Calculated properties

compound; space group; theory; formation energy from the elements [eV/atom]; experiment
GeO2; Pnma; DFT-r2SCAN; -1.75; GeO2 (phase not stated): formation enthalpy = -538 kJ/mol (298 K)